Simulation summary

## AuIn2Sn2 (space group Aea2), +3% biaxial strain in the (001) plane
DFT (PBEsol) results
a: 6.464 Å
unit cell dimension b: 6.740 Å
lattice constant c: 11.21 Å
crystal density: 9.034 g cm⁻³
mean NN distance: 2.833 Å
minimum first-shell coordination distance d_min of In: 2.836 Å

## orthorhombic ZrTi2Si2Ge (space group Cmmm)
DFT (PBE) results
a: 3.760 Å
unit cell dimension b: 4.585 Å
lattice constant c: 11.39 Å
crystal density: 5.340 g cm⁻³
mean NN distance: 2.627 Å
minimum first-shell coordination distance d_min of Zr: 2.760 Å